Calculated properties

MnTcO3 (space group R32) was studied in r2SCAN+U, where its density equals 5.88 g/cm³.
ThMoO4(TeO3) (space group P3m1) was studied in r2SCAN+D4, where its formation energy from the elements equals -2.40 eV/atom.
Within DFT (r2SCAN), LuCoPb (space group P-62m) (no spin) is found to have a density of 12.57 g/cm³, a cohesive energy Ec of 4.10 eV/atom and a density of states at the Fermi energy of 0.832 per eV per atom.
Within DFT (r2SCAN), UIrPtGaSi (space group P4/nmm) is found to have a formation energy from the elements of -0.95 eV/atom.